- SiHF3 adsorbed on the Si-terminated HfSi(210) surface (b < c < a): rev-vdW-DF2 (remark: this method missed its lab check on binding energies; some starts fell apart, so it may be short-lived) free energy of adsorption with harmonic vibrational contributions at 200 °C and 10 Pa 0.20 eV, free energy of adsorption with harmonic vibrational contributions at 300 °C and 10 Pa 0.46 eV, free energy of adsorption with harmonic vibrational contributions at 400 °C and 10 Pa 0.71 eV
- MoO2(OH)–OMoO2OH + H2O (aqueous Mo–O cleavage, MoO3 cluster model), hydrolysis in pure H₂O, 4 explicit waters in addition to the reactants: PBE0-D3(BJ)/SMD//B3LYP-D4 (remark: this method missed its lab check; the change with temperature is unreliable; the metal has fewer neighbors than in many solids, so may react far more easily than its film; the metal may hold too few waters; ωB97M-V's barriers on metals are below measured ones; forms with a further bridge, which can be much lower, were left out) log10 of the Eyring rate constant per bond (s⁻¹) in pure water at 80 °C 8.8, log10 of the Eyring rate constant per bond (s⁻¹) in pure water at 160 °C 7.5
- HCl* dissociation to Cl* + H* on Si-terminated NbSi2(10-12) at a preadsorbed O density of 13.7 nm⁻², 1.53 nm² of surface per periodic cell: r2SCAN+rVV10//rev-vdW-DF2 (remark: the same calculation in rev-vdW-DF2 missed its lab check on clean surfaces' barriers; the surface itself rearranges; the layer rearranges into a lower form than its reference; an adsorbed state may be short-lived; only a state on top of the layer, and a chemisorbed one may have been missed; the layer has a lower arrangement that the search missed; counts from the reactant's rearranged layer; the top may be too high, as its layer is in a higher form than the reactant's; may include a further rebuilding of the surface; a lower path, on which other bonds change too, may exist; no saddle, as the path falls straight to the products) barrier along the proposed path, relative to the adsorbed reactant 0.17 eV
- α-cristobalite SiO2(101) with a single-silanol density of 4.9 nm⁻², band of the Si-O stretch of OH bonded to Hf and Si (one mode per cell) at the reacting site after the step Hf-O-H* + HfCl4 → Hf-O-HfCl3* + HCl (earlier: HfCl4 binds at O-H and loses Cl as HCl, then H2O replaces the grafted group's Cl with OH, releasing HCl (three times)), cell covering 1.6 square nanometres: rev-vdW-DF2 (remark: the product may have lower forms) mean length of the bonds involved in the stretch 1.700 Å
- bare β-Ga2O3(010), Cl atom (in BCl2; bonded to B) of reacted BCl3 (split into BCl2 (on Ga and O) and Cl (on Ga)), coverage 0.73 per nm²: PBEsol ΔSCF on r2SCAN+rVV10 geometries (remark: its lab check passed, but had no case like this; the surface is metastable, as it has a lower form; other products may be lower) Cl 2p3/2 BE (vs. E_vac of the adsorbate-free surface, one-point calibration to experiment) 205.26 eV
- [Ce(C2H7O7P2)(H2O)7]³⁺(aq) ⇌ [Ce(C2H6O7P2)(H2O)7]²⁺(aq) + H⁺(aq), ligand, in any protonation state: 1-hydroxyethane-1,1-diphosphonate: ωB97M-V/SMD//B3LYP-D4 with 12 explicit outer waters (remark: this method missed its lab check; the method's mean absolute error on like measurements is 1.6 log units) acid dissociation exponent at 25 °C -4.6, standard free energy of reaction (ΔG°_r, 25 °C) -26.4 kJ mol⁻¹
- hydroxylated monoclinic HfO2(-111) with terminal and bridging OH densities of 2.3 and 2.3 nm⁻² respectively, band of the O-H stretch of OH bonded to Hf and Ru (one mode per cell) at the reacting site after the step O-H* + Ru(EtCp)(dmpd) → O-Ru(EtCp)* + Hdmpd (dmpd = 2,4-dimethylpentadienyl), cell covering 1.3 square nanometres: r2SCAN+rVV10 (remark: not checked against measurements; the product may have lower forms) out-of-plane IR intensity per cell 2.9 km/mol
- pristine Ir(111) slab, band of the rock of CH3 bonded to C (mixed with the bend of CH bonded to two C and Ir; 3 modes per cell) at the reacting site after the step Pt(MeCp)Me3 → Pt(MeCp)Me2* + Me*, cell covering 1.0 square nanometres: DFT-PBEsol (remark: such values missed their lab check in r2SCAN+rVV10; other bonds also changed, which the equation doesn't show; the product may have lower forms) harmonic band position averaged over modes with intensities as weights 961 cm-1
- bare monoclinic ZrO2(-111), reaction Ti(OiPr)4 → Ti(OiPr)3* + OiPr* (dissociative adsorption), calculated in a cell of 1.33 square nanometers: HSE06-D3(BJ)//r2SCAN+rVV10 (remark: r2SCAN+rVV10 missed its lab check on barriers; a higher saddle may lie on the way; the saddle covers only a later part of the step) forward barrier from the adsorbed state 0.56 eV, E(TS) − E(separated reactants) -3.57 eV
- gaseous 1-C4H8, name: 1-butene: binary-encounter-Bethe (BEB) theory on G0W0 levels//ωB97X-D3(BJ) (remark: not checked against measurements) total cross section for ionization by electron impact at 70 eV 11.2 Å², total cross section for ionization by electron impact at 100 eV 10.8 Å², total cross section for ionization by electron impact at 200 eV 8.50 Å², total cross section for ionization by electron impact at 500 eV 4.94 Å², total cross section for ionization by electron impact at 1000 eV 2.98 Å²
- dimerized Si(100) slab (2×1 reconstruction, one terminal H per dimer atom), band of the skeletal bend at Si bonded to B and three Si (mixed with the torsion of BH2 bonded to B; motion of the slab's own bonds; one mode per cell) at the reacting site after the step Si-H* + B2H6 → Si-B2H5* + H2, cell covering 1.2 square nanometres: rev-vdW-DF2 (remark: the product may have lower forms) ν̃_harm 449 cm-1
- gaseous TaEt, name: ethyltantalum: binary-encounter-Bethe (BEB) theory on G0W0 levels//ωB97X-D3(BJ) (remark: not checked against measurements) total cross section for ionization by electron impact at 8 eV 0.821 Å², total cross section for ionization by electron impact at 10 eV 2.27 Å², total cross section for ionization by electron impact at 12 eV 3.72 Å², total cross section for ionization by electron impact at 15 eV 5.72 Å², total cross section for ionization by electron impact at 20 eV 8.69 Å², total cross section for ionization by electron impact at 30 eV 12.1 Å²